| Crystal | Space group | Case | Theory | Remark | Result |
|---|---|---|---|---|---|
| the aqueous cleavage of the Zr-O bond of Zr(OH)3-OSi(OH)3 (a cluster model of a silicate of Zr) by H2O2 (keeping its O-O bond) | - | 3 further explicit waters, etchant at 1 mol/L, a path on which the metal first binds the new group | LC-ωPBE-D3(BJ)/SMD//B3LYP-D4 | this method missed its lab check; includes the metal's uptake of water; the metal may hold too few waters; forms with a further bridge, which can be much lower, were left out | complexation free energy at 25 °C (reactant complex minus separated reactants) -11.7 kJ/mol; G(TS1) − G(separated reactants) for Zr–O formation at 25 °C -0.4 kJ/mol; Gibbs free energy of the first intermediate (bond intact, new non-water ligand on the metal) relative to the separated reactants at 25 °C -23.6 kJ/mol; ΔG(TS2, 3 H transfers) vs. separated reactants at 25 °C -0.9 kJ/mol; free energy of intermediate 2, with the bond unbroken and a new non-aqua ligand on the metal centre, relative to the isolated reactants at 25 °C -36.2 kJ/mol; Gibbs free energy of the third transition state (Zr–O bond formation with 2 H transfers) relative to the separated reactants at 25 °C -9.9 kJ/mol |
| OH-terminated m-ZrO$_2$($\bar{1}$11) (4.5 bridging OH nm⁻²) | - | C atom (bonded to H and 2 C) of intact adsorbed hexafluoroacetylacetone (enol), θ = 0.75 nm⁻² | r2SCAN+rVV10 | at best metastable, as a reacted form is lower; a bond of the surface opens | r(C-H) 1.08 Å; shortest C–C bond length 1.34 Å; maximum C–C bond length 1.50 Å; height h above the top non-H atom of the adsorbate-free slab 2.1 Å |
| Re$_2$Al | I4/mmm | vacant rhenium site | RPBE + transition-state theory with an assumed prefactor | the same calculation in r2SCAN missed its lab check on diffusion in compounds; the path's top is no true saddle, so the barrier is a little low | lg D of the defect itself, ⊥ c, 300 °C, D in cm² s⁻¹ -18.6 |
| gaseous RuCpH(CO) | - | name: carbonyl(cyclopentadienyl)hydridoruthenium | ωB97M-V without VV10//ωB97X-D3(BJ) | - | permanent dipole moment 2.81 D |
| C2H2 adsorbed on Si-terminated C49-TiSi2(021) (axes a < c < b) | - | - | rev-vdW-DF2 | this method missed its lab check | adsorption energy E$_{ads}$ (negative = bound) -2.42 eV; formation energy (reference species: CH$_4$(g), H$_2$(g)) 2.09 eV |
| non-crystalline SiCN hydrogenated to 21 at.% H (cell formula Si$_{46}$N$_{32}$C$_{26}$H$_{28}$) | - | one NO molecule, min.-energy site, 1 cell, d(center–nearest atom) = 2.16 Å in pristine glass, min. contact d(O···H) = 2.21 Å | rev-vdW-DF2 on r2SCAN+rVV10 geometries | not checked against measurements; the glass is a bond-switching model; the search can miss sites where the gas takes an electron or reacts; for the intact gas, which may also react with the glass | solution energy (relative to the free gas, negative if bound) -0.08 eV |
| CH3C adsorbed on Al-terminated Al3Ti(110) | - | - | rev-vdW-DF2 | - | minimum adsorbate–surface C–Al distance 2.00 Å; minimum adsorbate–surface C–Ti distance 2.07 Å; carbon–carbon bond length in the adsorbate 1.53 Å; longest C-H bond length in the adsorbate 1.11 Å |
| P42/nmc Hf$_{0.5}$Zr$_{0.5}$O$_2$ containing 6.25 cation% La, 3.12 cation% Si and compensating vacancies on 1.56% of O sites | - | zero pressure, one Zr$_{15}$Hf$_{14}$La$_2$SiO$_{63}$ SQS | HSE06 on r2SCAN+rVV10 geometries | not checked against measurements | calculated band gap (counting any defect levels) 5.77 eV |
| benzotriazole adsorbed on bare RuO2(110) | - | non-dissociative adsorption, θ = 0.85 nm⁻² | vdW-DF2 | the same calculation in r2SCAN+rVV10 missed its lab check; at best metastable, as a reacted form is lower in r2SCAN+rVV10 | adsorption energy (negative if bound) -1.72 eV |
| isolated neutral I–Lu atom pair | - | lowest-energy electronic state found | scalar-relativistic r2SCAN | - | E(HOMO) at a distance of 0.4 Å -2.51 eV; E(HOMO) at a distance of 0.45 Å -3.93 eV; E(HOMO) at a distance of 0.5 Å -3.81 eV; E(HOMO) at a distance of 0.6 Å -5.61 eV; E(HOMO) at a distance of 0.7 Å -5.75 eV; E(HOMO) at a distance of 0.8 Å -4.83 eV |
| amorphous In-Ga-Zn oxide (In:Ga:Zn = 4:1:1) | - | In atom (bonded to 6 O at 2.12 to 2.32 Å), defect-free, quenched sample 4 | DFT (r2SCAN) | such values missed their lab check, which had only other elements; a learned potential made the glass | C_Q (e²qQ/h) of ¹¹⁵In 226 MHz; EFG asymmetry parameter η 0.39 |
| C at a subsurface interstitial site of Ta(110) | - | 1.6 carbon atoms per nm², in the most stable of the sites lying up to 2.15 Å under the surface | BEEF-vdW on rescaled rev-vdW-DF2 geometries | the same calculation in rev-vdW-DF2 missed its lab check on pure metals | C incorporation energy referenced to gaseous CH$_4$ minus 2 H$_2$ (negative means exothermic) 0.23 eV; energy relative to the adsorbed state C* 0.12 eV |
| C | Fd$\bar{3}$m | substitutional bismuth, defect charge +1, carrier-phonon scattering not included | r2SCAN + T-matrix and Boltzmann transport | this method missed its lab check on dopants that give free carriers; rough, as it's largely extrapolated to long waves | lattice thermal conductivity (LTC) with 1 × 10^21 defects/cm^3 at T = 300 K 77.2 W/m·K |
| Si-C bond breaking by OH⁻ in the water-solvated SiF$_3$-CH$_3$ cluster model of a low-permittivity organosilicate | - | 4 added explicit waters, c(etchant) = 1 mol/L, associative path instead of the lowest path located | ωB97M-V/C-PCM//B3LYP-D4 | this method missed its lab check | effective activation Gibbs energy at 25 °C (maximum rise above the lowest preceding minimum, reactants included) 133.2 kJ/mol |
| Ta5As4 | I4/m | r2SCAN structure | HSE06 + Boltzmann transport with a constant relaxation time | the same calculation in r2SCAN missed its lab check on Hall coefficients for a constant mean free path; so anisotropic that a polycrystal's value can lie far from the mean | ordinary Hall effect (OHE) coefficient in a weak a-axis magnetic field at 295 K (negative for electrons) 0.207 ×10⁻¹⁰ m³/C; low-field ordinary R$_H$ (295 K, H ∥ c) -40.2 ×10⁻¹⁰ m³/C; ordinary Hall effect (OHE) coefficient averaged over orientations at 295 K (weak field, negative for electrons) -13.3 ×10⁻¹⁰ m³/C |
| a-In–Ga–Zn–O with cation ratio In:Ga:Zn = 1:3:6 | - | O atom (neighbours Ga at 1.87 Å (which has 5 O), Zn at 1.94 Å (4 O), Zn at 2.02 Å (5 O), Zn at 2.33 Å (5 O); 2.52 Å from the defect) at interstitial H (charge 0; as H on metal; nearest metals Zn at 1.8 Å, Zn at 1.8 Å, Zn at 2.1 Å, Zn at 2.4 Å and Ga at 3.0 Å) | HSE06 on r2SCAN geometries | a learned potential made the glass; the structure isn't a minimum in HSE06; this form is never the stable one in HSE06 | ¹⁷O Fermi contact term -14.4 MHz; ¹⁷O hyperfine principal value (smallest in magnitude) 3.6 MHz; intermediate-magnitude ¹⁷O A-tensor principal component 3.7 MHz; ¹⁷O hyperfine coupling A$_{zz}$ (largest-magnitude principal value) -50.4 MHz |
| *CH$_2$CH → *CH$_2$C + *H on RuAl(100) (Al-terminated) | - | - | harmonic transition-state theory on r2SCAN+rVV10//rev-vdW-DF2 | the same calculation in rev-vdW-DF2 missed its lab check on barriers | log10(k$_f$/s⁻¹) at 200 °C 2.3; log10(k$_f$/s⁻¹) at 300 °C 3.9; log10(k$_f$/s⁻¹) at 400 °C 5.0; lg(k$_{rev}$/s⁻¹) at 300 °C, site-normalised, unit coverages 10.8 |
| CsCl-type NiAl(110) / 4 atomic planes of bcc Ta(110) / CsCl-type NiAl(110) junction | - | listed from the bottom up, matched at 4:6:4 surface cells, each crystal's close-packed rows turned from the last one's by 16° then 16° | DFT-PBEsol | the same calculation in r2SCAN missed its lab check; an idealized interface | W$_{ad}$ of the Ta/upper NiAl interface 3.89 J m⁻² |
| bare amorphous InGaZnO4 | - | surface O atom (bonded to Ga and In, and to Cl of the adsorbate; 0.1 Å above the adsorbate-free surface's top heavy atom) beside reacted ClF3 (split into ClF2 (on In and O) and F (on Zn)), coverage 0.86 per nm² | HSE06 ΔSCF on r2SCAN+rVV10 geometries | its lab check passed, but had no case like this; one small patch, and a learned potential made the glass; other products may be lower; less sure, as electrons probably drifted into a level that the hole pulls down | O 1s BE (vs. E$_{vac}$ of the adsorbate-free surface, one-point calibration to experiment) 540.09 eV; O 1s binding energy shift relative to the substrate peak 4.04 eV |
| polar orthorhombic (Pca21) HfO2 with Gd on 6.25% of the cation sites and compensating vacancies on 1.56% of the O sites | - | (001) film at +1% biaxial strain, one quasi-random Hf30Gd2O63 cell | r2SCAN+rVV10 | - | mean Bader charge on Gd atoms 2.20 e; mean Bader charge on Hf atoms 2.73 e; mean Bader charge on O atoms -1.37 e |
| rutile TiO2 | P42/mnm | Ag on Ti's site, net spin 0 μB at charge -1 and 1 μB at charge -2, in a metastable form at charge -2 | hybrid DFT (HSE06) | the spin is unsure; a lower electronic state was found; depends on the cell's size; the host also self-traps holes; such energies were too low in their lab check | vertical PL energy, valence band hole captured by the defect at q = -2 0.14 eV; vertical valence-band-to-defect transition energy, initial charge -1 2.29 eV |
| splitting of NH$_2$NH* into co-products NH$_2$* and NH* on the (111) face of rhodium | - | - | optB88-vdW//rev-vdW-DF2 | the same calculation in rev-vdW-DF2 missed its lab check | transition-state energy relative to the adsorbed reactant 0.67 eV |
| the gas-phase reaction Ru(C2H5)Cp(CO) + SiF(OH)(OSiH3)2 → RuH(OSiF(OSiH3)2)(C2H5)Cp(CO) | - | second reactant: a molecular model of a silanol beside a fluoride; surface modeled: silica | transition-state theory with Eckart tunneling on ωB97M-V//ωB97X-D3(BJ) | not checked against measurements | decadic logarithm of the fraction of reactive collisions in the infinite-pressure limit at 100 °C -16.7; decadic logarithm of the fraction of reactive collisions in the infinite-pressure limit at 200 °C -14.9; decadic logarithm of the fraction of reactive collisions in the infinite-pressure limit at 300 °C -13.7; decadic logarithm of the fraction of reactive collisions in the infinite-pressure limit at 400 °C -12.8 |
| •Si≡(Ge,O,Si) dangling bond near the interface of the HfO$_2$/SiO$_2$/Si$_{0.75}$Ge$_{0.25}$(001) stack with the Si$_{0.75}$Ge$_{0.25}$ strained to Si | - | 0.6 Å into the Si0.75Ge0.25 from interface 1, the upper (001) face of Si0.75Ge0.25 against SiO2, total charge 0, reaction: Si-H + NH3 → Si-NH2 + H2 | RPBE + transition-state theory with a kT/h prefactor | one path at one site in one model; an end point may not be fully relaxed; the products have a lower arrangement; not checked against measurements | log10 of the reverse-reaction rate per second with zero-point vibrational energy correction, 125 °C 0.7; log10 of the reverse-reaction rate per second with zero-point vibrational energy correction, 400 °C 5.9 |